crystal, case, theory, remark, result
excess Cu atom dissolved in porous OSG (SiCOH) at two methyl groups per three Si, "q = +2 e, Fermi level in mid-gap, arithmetic mean over the global-minimum sites of the cells", r2SCAN+rVV10 on r2SCAN geometries, not checked against measurements; the glass is a bond-switching model, solution energy (against bulk Cu) 5.66 eV; solution energy (against a free Cu atom) 1.52 eV
the Σ65 (810)[001] symmetric tilt grain boundary in fcc Rh, -, LAK + Landauer transport, the same calculation in r2SCAN missed its lab check, specific resistance 0.224 fΩ m²; mean electron reflection probability 35.0 %; Landauer conductance per area 1.559 ×10¹⁵ S/m²